Within HSEsol, Ni₅SiAs (space group P4/mmm, tetragonal) is found to have a volume of 11 Å³ per atom.
CaZn (space group P4/mmm, tetragonal) (using the EuZn cell parameters) was studied in DFT-PBEsol, where its mean distance to the nearest neighbour equals 3.160 Å and its mean distance from the Ca site to its 8 nearest neighbours equals 3.160 Å.
Within DFT-r2SCAN, FrRb₂Br₃ (space group P-3m1, trigonal) is found to have a static dielectric constant of 5.
Within TPSSh, Na3NbSe4 (space group I-43m) is found to have a volume of 26 Å³ per atom.